{"compound": "cubic Zr4Ru7Si6", "space_group": "Im-3m, No. 229", "system": "point defect Si_Ru⁰ (12-fold site), supercell of 34 atoms", "method": "HSE", "density of states within about 0.4 eV of the Fermi energy [states/eV per atom]": 0.331}
{"compound": "CrPt5", "space_group": "P4/mmm", "system": "(110) surface, 5.7 Å film", "method": "r²SCAN", "remark": "doubtful", "surface formation energy [J/m²]": 2.05}
{"compound": "Mn2SnF6", "space_group": "P-31m", "system": "(11-20) surface, 5.5 Å film", "method": "r²SCAN", "surface formation energy [J/m²]": 0.30}
{"compound": "tetragonal Mg4CuO5", "space_group": "I4/mmm, No. 139", "system": "point defect Ag_Cu, 1 of 5 replaced", "method": "r2SCAN+D3(BJ)", "remark": "doubtful: it includes the strain energy of another functional's geometry", "ΔE_sub [eV]": 1.59}
{"compound": "tetragonal La4Zr3TiSi4", "space_group": "I-42m, No. 121", "method": "vdW-DF2", "remark": "doubtful: it includes the strain energy of another functional's geometry", "excess enthalpy over a mechanical mixture of P4/nmm LaZrSi and P4/nmm LaTiSi [meV atom⁻¹]": 7.086}
{"compound": "SnAu2F8", "system": "point defect Hg_Au in a sheet, 1 of 6 replaced", "method": "HSE", "IP [eV]": 9.53}
{"compound": "rock-salt zirconium nitride", "system": "point defect H_N, 1 of 16 replaced", "method": "r²SCAN", "unit-cell edge length a [Å]": 4.587, "average bond length at the dopant site (6 nearest neighbors) [Å]": 2.281, "ΔV/V (per-atom volumes) [%]": -0.075}
{"compound": "orthorhombic tin monoxide (SnO)", "space_group": "Pca21, No. 29", "method": "rVV10", "average electron effective mass [m0]": 0.54}
{"compound": "NpIn3", "space_group": "Pm-3m", "system": "Zr substituting for Np, 1 in 8", "method": "SOGGA11", "remark": "doubtful", "ΔE_sub [eV]": -2.61}
{"compound": "monoclinic AuHgS(0 0 1) slab", "space_group": "C2/m, No. 12", "system": "slab thickness = 19.4 Å", "method": "HSE12", "workfunction [eV]": 4.70}
{"compound": "monoclinic IrPdSi2(1 1 0) slab", "space_group": "P21/m, No. 11", "system": "slab thickness = 8.8 Å", "method": "HISS", "remark": "doubtful: it includes the strain energy of another functional's geometry", "surface formation energy [J/m²]": 2.10}
{"compound": "tetragonal Np2Pd2In", "space_group": "P4/mbm, No. 127", "system": "point defect Sn_In, 1 of 6 replaced", "method": "rVV10", "remark": "not the ground state; doubtful: the cells may be in different spin or electronic states, so their differences needn't come from the stated change", "density of states within about 0.4 eV of the Fermi energy [states/eV per atom]": 1.803, "spin polarization ratio near the Fermi energy [%]": 65.90, "total magnetic moment per cell [μB]": 46.37}
{"compound": "Cd3In2GeO8", "space_group": "P1", "method": "HSE", "calculated maximum bandgap in the neighbourhood of the Fermi energy [eV]": 1.948, "calculated energy gap between occupied and unoccupied states [eV]": 1.948}
{"compound": "hexagonal RbY2TlS4(11-20) slab", "space_group": "P-6m2, No. 187", "system": "slab thickness = 4.0 Å", "method": "r²SCAN", "surface formation energy [J/m²]": 0.52}
{"compound": "Ti3MoN2", "space_group": "C2/m", "system": "(100) surface, 8.5 Å film", "method": "r²SCAN", "density of states within about 0.2 eV of the Fermi energy [states/eV per atom]": 0.586}
{"compound": "gahnite (zinc aluminate)", "system": "point defect Se_Zn, 1 of 4 replaced", "method": "GGA-PBEsol", "ΔE_sub [eV]": 5.41}
{"compound": "monoclinic Nb3S", "space_group": "C2, No. 5", "system": "point defect Se_S, 1 of 8 replaced", "method": "N12", "remark": "doubtful: it includes the strain energy of another functional's geometry", "ΔE_sub [eV]": 0.80}
{"compound": "orthorhombic HfZrPd2Ge2", "space_group": "Pmn21, No. 31", "method": "r²SCAN", "bulk modulus B [GPa]": 164}
{"compound": "MgCdIn4O8", "space_group": "C2/m", "method": "RS-DDH", "calculated maximum bandgap in the neighbourhood of the Fermi energy [eV]": 2.518, "calculated energy gap between occupied and unoccupied states [eV]": 2.518}
{"compound": "monoclinic Fe2Pt2Pd5(0 0 1) slab", "space_group": "C2/m, No. 12", "system": "slab thickness = 7.8 Å", "method": "HISS", "remark": "doubtful", "workfunction [eV]": 4.22}
{"compound": "hexagonal PtZn2Al", "space_group": "P63/mmc, No. 194", "system": "point defect Al_Zn⁰, supercell of 32 atoms", "method": "HSE", "density of states within about 0.4 eV of the Fermi energy [states/eV per atom]": 0.178}
{"compound": "hexagonal Zr6ZnBiSb", "space_group": "P-6, No. 174", "method": "r²SCAN", "ΔH_f [eV atom⁻¹]": -0.52}
{"compound": "zinc-blende aluminum nitride", "system": "point defect Ag_Al, 1 of 27 replaced", "method": "PET-OMat-S (machine-learned potential)", "ΔE_sub [eV]": 7.49}
{"compound": "tetragonal Fe3Co4", "space_group": "I4/mmm, No. 139", "system": "point defect Co_Fe⁰ (site 1 of 2), Fe-rich case, periodic cell with 35 atoms", "method": "PET-OMat-S (machine-learned potential)", "formation energy E_f [eV]": 0.40}